formula & system & theory & mean atomic charge of Co from Bader analysis [e] & mean atomic charge of Zr from Bader analysis [e] & mean atomic charge of O from Bader analysis [e] \\
\hline
polar orthorhombic (Pca21) ZrO2 with Co on 3.12% of the cation sites and compensating vacancies on 1.56% of the O sites & stress-free, one quasi-random Zr31CoO63 cell & r2SCAN+rVV10 & 1.36 & 2.69 & -1.34 \\
orthorhombic antipolar ZrO$_{2}$ (space group No. 61, Pbca) containing cobalt on 9.38% of its cation sites and charge-balancing oxygen vacancies on 4.69% of its O sites & no applied stress, one SQS realization with cell contents Zr$_{29}$Co$_{3}$O$_{61}$ & r2SCAN+rVV10 & 1.37 & 2.68 & -1.34 \\